Crystal & Case & Method & Remark & Result \\
\hline
aqueous cleavage of the Si-O bond of SiF-O at a corner of the prism Si6O9, on the edge between its two triangles, whose other corners bear H (a cluster model of SiO2) by HF with H3O⁺ & 3 additional explicit water molecules, 1 M preassociated etchant, alternative associative pathway, not the lowest path found & PBE0-D3(BJ)/SMD//B3LYP-D4 & this method missed its lab check & activation free energy at 25 °C (largest rise from the reactants or any earlier minimum) 67.4 kJ/mol \\
aqueous oxidation of the Si-As bond of SiH2(OH)-AsH2 (a cluster model of arsenic-doped silicon) by H2O2 with NH3 & microsolvated by 3 additional waters, 1 M etchant with its components preassociated, oxidation via a stepwise route & ωB97M-V/SMD//B3LYP-D4 & this method missed its lab check & activation free energy at 25 °C (largest rise from the reactants or any earlier minimum) 57.7 kJ/mol; log10 of the pseudo-first-order Eyring rate constant per bond in s⁻¹ at 25 °C and 1 mol/L preassociated etchant 2.7 \\
the aqueous cleavage of the Si-O bond of Si(OSiH3)F2-OSiH3 (a cluster model of SiO2) by H3PO4 & no further explicit waters, etchant at 1 mol/L, an alternative to the lowest path found, associative path & PBE0-D3(BJ)/SMD//B3LYP-D4 & this method missed its lab check & activation free energy at 25 °C (largest rise from the reactants or any earlier minimum) 65.6 kJ/mol \\
the aqueous oxidation of the Si-H bond of Si(CH3)3-H (a cluster model of hydrogen-rich SiC or SiCO) by H2O2 & 3 further explicit waters, etchant at 1 mol/L, one-step oxidation & r²SCAN-D4/SMD//B3LYP-D4 & this method missed its lab check; B3LYP-D4 and ωB97M-V disagree, so the saddle may be misplaced & activation free energy at 25 °C (largest rise from the reactants or any earlier minimum) 90.3 kJ/mol; lg(k/s⁻¹) per bond from Eyring theory at 25 °C and c(etchant) = 1 mol/L -3.0 \\
Si–N bond cleavage by water, assisted by acetic acid, in the aqueous phase for the silicon nitride cluster Si(OH)3–N(SiH3)2 & associative attack at 1 molar etchant, with 3 more water molecules included explicitly & ωB97M-V/C-PCM//B3LYP-D4 & this method missed its lab check; ωB97M-V's Si-N barriers are far below those from measured etch rates & activation free energy at 25 °C (largest rise from the reactants or any earlier minimum) 82.9 kJ/mol; lg(k/s⁻¹) per bond from Eyring theory at 25 °C and c(etchant) = 1 mol/L -1.7 \\
splitting of Ge(OH)3-OSiH3 (model cluster for the oxide of SiGe) at its Ge–O bond with HF2⁻ as the etchant in aqueous medium & 1 extra explicit H2O, etchant concentration 1 mol/L, stepwise via adduct & PBE0-D3(BJ)/SMD//B3LYP-D4 & this method missed its lab check; with so few waters the barrier may be far off & activation free energy at 25 °C (largest rise from the reactants or any earlier minimum) 27.3 kJ/mol; lg(k/s⁻¹) per bond from Eyring theory at 25 °C and c(etchant) = 1 mol/L 8.0 \\
HF2⁻-mediated cleavage of the Si-O bond of Si(OH)3-OH in water & associative attack at 1 molar etchant, with 4 more water molecules included explicitly & LC-ωPBE-D3(BJ)/SMD//B3LYP-D4 & this method missed its lab check & activation free energy at 25 °C (largest rise from the reactants or any earlier minimum) 55.1 kJ/mol; lg(k/s⁻¹) per bond from Eyring theory at 25 °C and c(etchant) = 1 mol/L 3.1 \\
the aqueous cleavage of the Si-N bond of SiF3-N(SiH3)2 (a cluster model of silicon nitride) by water (helped by F⁻) & 3 further explicit waters, etchant at 1 mol/L, a second alternative to the lowest path found, associative path & LC-ωPBE-D3(BJ)/SMD//B3LYP-D4 & this method missed its lab check; rough, as a constrained structure stands in for a saddle; ωB97M-V's Si-N barriers are far below those from measured etch rates & activation free energy at 25 °C (largest rise from the reactants or any earlier minimum) 41.9 kJ/mol \\
Ti–O bond cleavage in Ti(OH)3-OTi(OH)3 (a cluster model of TiO2) by OH⁻ in aqueous solution & 1 extra explicit H2O, 1 M etchant, hydrolysis & ωB97M-V/SMD//B3LYP-D4 & this method missed its lab check; the metal has fewer neighbors than in many solids, so may react far more easily than its film; the metal may hold too few waters; with so few waters the barrier may be far off; ωB97M-V's barriers on metals are below measured ones; forms with a further bridge, which can be much lower, were left out & activation free energy at 25 °C (largest rise from the reactants or any earlier minimum) 29.0 kJ/mol; lg(k/s⁻¹) per bond from Eyring theory at 25 °C and c(etchant) = 1 mol/L 7.7 \\
the aqueous cleavage of the Si-Ge bond of SiH3-GeH3 (a cluster model of SiGe) by HF2⁻ with NH4⁺ & 3 further explicit waters, etchant at 1 mol/L, its parts already together, associative path & ωB97M-V/SMD//B3LYP-D4 & this method missed its lab check; rough, as its top isn't a saddle; ωB97M-V's barriers for Ge and SiGe are far above those from measured etch rates & activation free energy at 25 °C (largest rise from the reactants or any earlier minimum) 81.1 kJ/mol; log10 of the pseudo-first-order Eyring rate constant per bond in s⁻¹ at 25 °C and 1 mol/L preassociated etchant -1.4 \\
the aqueous oxidation of the Ge-H bond of Ge(GeH3)3-H (a cluster model of germanium) by peracetic acid with HF & 3 further explicit waters, etchant at 1 mol/L, its parts already together, one-step oxidation & LC-ωPBE-D3(BJ)/SMD//B3LYP-D4 & this method missed its lab check; B3LYP-D4 and ωB97M-V disagree, so the saddle may be misplaced; ωB97M-V's barriers for Ge and SiGe are far above those from measured etch rates & activation free energy at 25 °C (largest rise from the reactants or any earlier minimum) 131.6 kJ/mol; log10 of the pseudo-first-order Eyring rate constant per bond in s⁻¹ at 25 °C and 1 mol/L preassociated etchant -10.3 \\
Si–Si oxidation by HO2⁻(aq) in silicon modeled as the SiH2(SiH3)-SiH3 cluster & alternative path (not the lowest found) via multi-step oxidation, 4 extra explicit waters, 1 M etchant & LC-ωPBE-D3(BJ)/SMD//B3LYP-D4 & this method missed its lab check & activation free energy at 25 °C (largest rise from the reactants or any earlier minimum) 91.0 kJ/mol \\
the aqueous oxidation of the Si-Si bond of Si(SiH3)3-SiH3 (a cluster model of silicon) by H2O2 with HCl & 3 further explicit waters, etchant at 1 mol/L, its parts already together, one-step oxidation & PBE0-D3(BJ)/SMD//B3LYP-D4 & this method missed its lab check & activation free energy at 25 °C (largest rise from the reactants or any earlier minimum) 120.5 kJ/mol; log10 of the pseudo-first-order Eyring rate constant per bond in s⁻¹ at 25 °C and 1 mol/L preassociated etchant -8.3 \\
aqueous Si-Si bond oxidation by H2O2 with added HCl in the SiH2(OH)-SiH3 cluster used to model silicon & microsolvated by 3 additional waters, 1 M etchant with its components preassociated, oxidation via a stepwise route & LC-ωPBE-D3(BJ)/SMD//B3LYP-D4 & this method missed its lab check & activation free energy at 25 °C (largest rise from the reactants or any earlier minimum) 112.5 kJ/mol; log10 of the pseudo-first-order Eyring rate constant per bond in s⁻¹ at 25 °C and 1 mol/L preassociated etchant -6.9 \\
combined attack of HF and H3O⁺ on an In(NH2)2(NH3)-NHIn(NH2)2(NH3) cluster representing InN with In–N bond rupture in aqueous medium & 3 additional explicit water molecules, 1 M preassociated etchant, direct pathway without an adduct, not the lowest pathway found & r²SCAN-D4/SMD//B3LYP-D4 & this method missed its lab check; the metal has fewer neighbors than in many solids, so may react far more easily than its film; the metal may hold too few waters; ωB97M-V's barriers on metals are below measured ones; forms with a further bridge, which can be much lower, were left out & activation free energy at 25 °C (largest rise from the reactants or any earlier minimum) 88.9 kJ/mol \\
the aqueous cleavage of the Si-Si bond of SiH(OSiH3)(SiH3)-SiH3 (a cluster model of silicon's native oxide) by water (helped by H3PO4) & 3 further explicit waters, etchant at 1 mol/L, an alternative to the lowest path found, associative path & r²SCAN-D4/SMD//B3LYP-D4 & this method missed its lab check & activation free energy at 25 °C (largest rise from the reactants or any earlier minimum) 123.9 kJ/mol \\
the aqueous cleavage of the Si-H bond of Si(SiH3)2(OH)-H (a cluster model of silicon) by acid hydrolysis with H3O⁺ & 3 further explicit waters, etchant at 1 mol/L, direct path with no adduct & DLPNO-CCSD(T)/CBS//B3LYP-D4 plus ωB97M-V/SMD solvation & this method missed its lab check; probably too high, as the hydronium must stay beside the bond & activation free energy at 25 °C (largest rise from the reactants or any earlier minimum) 125.0 kJ/mol; lg(k/s⁻¹) per bond from Eyring theory at 25 °C and c(etchant) = 1 mol/L -9.1 \\
the aqueous oxidation of the Ge-H bond of Ge(GeH3)(SiH3)2-H (a cluster model of SiGe) by H2O2 & 3 further explicit waters, etchant at 1 mol/L, one-step oxidation & PBE0-D3(BJ)/SMD//B3LYP-D4 & this method missed its lab check; B3LYP-D4 and ωB97M-V disagree, so the saddle may be misplaced; ωB97M-V's barriers for Ge and SiGe are far above those from measured etch rates & activation free energy at 25 °C (largest rise from the reactants or any earlier minimum) 123.3 kJ/mol; lg(k/s⁻¹) per bond from Eyring theory at 25 °C and c(etchant) = 1 mol/L -8.8 \\
aqueous cleavage of the Si-O bond of Si(OSiH3)2(SiH3)-OSiH3 (a cluster model of silicon's native oxide) by H3PO4 & associative attack at 1 molar etchant, with 3 more water molecules included explicitly & r²SCAN-D4/SMD//B3LYP-D4 & this method missed its lab check & activation free energy at 25 °C (largest rise from the reactants or any earlier minimum) 72.9 kJ/mol; lg(k/s⁻¹) per bond from Eyring theory at 25 °C and c(etchant) = 1 mol/L 0.0 \\
the aqueous cleavage of the Si-Si bond of SiH(SiH3)2-SiH3 (a cluster model of silicon) by HF2⁻ & 2 further explicit waters, etchant at 1 mol/L, an alternative to the lowest path found, associative path & r²SCAN-D4/SMD//B3LYP-D4 & this method missed its lab check & activation free energy at 25 °C (largest rise from the reactants or any earlier minimum) 111.0 kJ/mol \\
the aqueous cleavage of the Ge-O bond of Ge(GeH3)2(OH)-OGeH3 (a cluster model of germanium's native oxide) by HF & 3 further explicit waters, etchant at 1 mol/L, associative path & r²SCAN-D4/SMD//B3LYP-D4 & this method missed its lab check & activation free energy at 25 °C (largest rise from the reactants or any earlier minimum) 44.7 kJ/mol; lg(k/s⁻¹) per bond from Eyring theory at 25 °C and c(etchant) = 1 mol/L 5.0 \\
the aqueous cleavage of the Si-O bond of Si(OSiH3)(OH)2-OSiH3 (a cluster model of SiO2) by H2O2 (keeping its O-O bond) & 3 further explicit waters, etchant at 1 mol/L, an alternative to the lowest path found, associative path & ωB97M-V/C-PCM//B3LYP-D4 & this method missed its lab check & activation free energy at 25 °C (largest rise from the reactants or any earlier minimum) 84.7 kJ/mol \\
Si cluster model Si(SiH3)2(OH)-H undergoing Si-H oxidation by aqueous ClO⁻ & stepwise oxidation mechanism, 3 additional explicit waters, etchant concentration 1 mol/L & LC-ωPBE-D3(BJ)/SMD//B3LYP-D4 & this method missed its lab check; only the oxidant's O transfer was searched, and its Cl transfer may be much faster & activation free energy at 25 °C (largest rise from the reactants or any earlier minimum) 95.5 kJ/mol; lg(k/s⁻¹) per bond from Eyring theory at 25 °C and c(etchant) = 1 mol/L -3.9 \\
aqueous cleavage of the Si-O bond of SiF-O at a corner of the cube Si8O12, whose other corners bear H (a cluster model of SiO2) by HF2⁻ & associative attack at 1 molar etchant, with 3 more water molecules included explicitly & LC-ωPBE-D3(BJ)/SMD//B3LYP-D4 & this method missed its lab check & activation free energy at 25 °C (largest rise from the reactants or any earlier minimum) 52.5 kJ/mol; lg(k/s⁻¹) per bond from Eyring theory at 25 °C and c(etchant) = 1 mol/L 3.6 \\